First-principles data

Calculations on the (101) face of BaRh2B2 (I4/mmm, tetragonal) (3.7 Å film) with MACE-MPA-0 (machine-learned potential) yield a specific surface energy of 1.22 J m⁻². Calculations on the (110) face of Cu2SiS3 (Cmc2_1, orthorhombic) (5.4 Å film) with DFT (PBEsol) yield a specific surface energy of 0.40 J m⁻². Calculations on the (100) surface of MgLaPd2Al (P4/nmm) (12.8 Å film) with r²SCAN+rVV10 yield a specific surface energy of 1.25 J m⁻². With BEEF-vdW, we obtain for the (11-20) face of SrPdSb (P6_3/mmc, hexagonal) (6.7 Å film) (remark: doubtful: it includes the strain energy of another functional's geometry) a specific surface energy of 0.85 J m⁻². With MACE-MPA-0 (machine-learned potential), we obtain for the (100) face of HfNb2Sn (P2_1/m, monoclinic) (4.2 Å film) a specific surface energy of 1.69 J m⁻². Calculations on the (101) face of Mg5Pt3 (I4/mcm, tetragonal) (11.7 Å film) with DFT (PBEsol) yield a specific surface energy of 1.15 J m⁻². Calculations on the (100) face of LuVO3 (Pnma, orthorhombic) (5.5 Å film) with DFT (PBEsol) yield a specific surface energy of 1.54 J m⁻². Calculations on the (010) face of Y2CuTe (Cmcm, orthorhombic) (11.2 Å film) with HSE06 hybrid DFT (remark: doubtful: it includes the strain energy of another functional's geometry) yield a specific surface energy of 0.24 J m⁻². With r²SCAN+SOC, we obtain for the (101) face of LaSc5Al4 (P4/mmm, tetragonal) (13.2 Å film) (remark: doubtful: it includes the strain energy of another functional's geometry) a specific surface energy of 1.44 J m⁻². Calculations on the (100) surface of HfSe (I41md) (10.6 Å film) with DFT (PBEsol) yield a specific surface energy of 1.55 J m⁻². With MACE-MPA-0 (machine-learned potential), we obtain for the (001) face of GeSi2O6 (C2/c, monoclinic) (9.0 Å film) a specific surface energy of 1.67 J m⁻². Calculations on the (100) face of matlockite-type BaFI (4.6 Å film) with r2SCAN meta-GGA (remark: doubtful: it includes the strain energy of another functional's geometry) yield a specific surface energy of 0.25 J m⁻².